Calculated properties

According to PBE, NbMoS₄ (space group P6̄m2, hexagonal) (ε_biaxial = -1.2%, strain plane (0001)) has a density of states within about 0.4 eV of the Fermi level of 0.361 states/eV per atom. At the PBEsol level, the GaInSc₂O₆(101̄0) surface (space group P3̄m1, trigonal) (5.8 Å slab) shows a surface energy of 0.97 J/m².